Simulation summary

With ωB97M-V//ωB97X-D3(BJ), we obtain for gaseous InMe3(CO) (name: carbonyltrimethylindium) an E(cation//cation) − E(cation//neutral) of -1.04 eV. Calculations on gaseous Te(OH)(OiPr) (name: hydroxo(isopropoxo)tellurium) with ωB97M-V//ωB97X-D3(BJ) yield an E(cation//cation) − E(cation//neutral) of -0.34 eV. With ωB97M-V//ωB97X-D3(BJ), we obtain for gaseous CrCp2 (name: bis(cyclopentadienyl)chromium) an E(cation//cation) − E(cation//neutral) of -0.12 eV. With ωB97M-V//ωB97X-D3(BJ), we obtain for gaseous Mo(CO)2(PF3) (name: dicarbonyl(trifluorophosphine)molybdenum) an E(cation//cation) − E(cation//neutral) of -0.43 eV and an E(anion, optimized) − E(anion, neutral geometry) of -0.08 eV. With ωB97M-V//ωB97X-D3(BJ), we obtain for gaseous MgH2 (name: magnesium dihydride) a ΔE for relaxation of the cation from the neutral geometry to a weakly bound fragment complex of -2.43 eV. Calculations on gaseous SeO3 (name: selenium trioxide) with ωB97M-V//ωB97X-D3(BJ) yield an E(cation//cation) − E(cation//neutral) of -0.49 eV and an E(anion, optimized) − E(anion, neutral geometry) of -1.76 eV. With ωB97M-V//ωB97X-D3(BJ), we obtain for gaseous Sn(CF3) (name: (trifluoromethyl)tin) an E(cation//cation) − E(cation//neutral) of -0.08 eV and an E(anion, optimized) − E(anion, neutral geometry) of -0.10 eV. Calculations on gaseous SbOBr3 (name: tribromooxoantimony) with ωB97M-V//ωB97X-D3(BJ) yield an E(cation//cation) − E(cation//neutral) of -0.62 eV and an E(anion, optimized) − E(anion, neutral geometry) of -1.01 eV. Calculations on gaseous Si(OMe)4 (name: tetramethoxysilane) with ωB97M-V//ωB97X-D3(BJ) yield an E(cation//cation) − E(cation//neutral) of -0.75 eV. Calculations on gaseous TeH(iPr) (name: hydrido(isopropyl)tellurium) with ωB97M-V//ωB97X-D3(BJ) yield an E(cation//cation) − E(cation//neutral) of -0.04 eV. Calculations on gaseous AlMe2(OtBu) (name: (tert-butoxo)dimethylaluminium) with ωB97M-V//ωB97X-D3(BJ) yield an E(cation//cation) − E(cation//neutral) of -0.54 eV. With ωB97M-V//ωB97X-D3(BJ), we obtain for gaseous PtMe (name: methylplatinum) (remark: spin-contaminated; lacks the spin-orbit correction) an E(cation//cation) − E(cation//neutral) of -0.03 eV.